Simulation summary

When Sc4GeN3 (space group P63/mmc) is calculated with r2SCAN, the mean Bader charge (Sc) is 1.75 e, the mean Bader charge (Ge) is -1.23 e and the mean Bader charge (N) is -1.93 e.

When Zn4MnO5 (space group P3m1) is calculated with r2SCAN+U, the mean Bader charge (Zn) is 1.28 e, the mean Bader charge (Mn) is 1.43 e and the mean Bader charge (O) is -1.31 e.

When MgCrIr₄Ga₂ (space group P4/mmm) is calculated with r2SCAN, the mean Bader charge (Mg) is 1.63 e, the mean Bader charge (Cr) is 1.11 e, the mean Bader charge (Ir) is -1.08 e and the mean Bader charge (Ga) is 0.78 e.

We ran r2SCAN+rVV10 on Rb₄Sc₃USe₈ (space group R3̄m) and found that its mean Bader charge (Rb) is 0.78 e, its mean Bader charge (Sc) is 1.81 e, its mean Bader charge (U) is 1.87 e and its mean Bader charge (Se) is -1.30 e.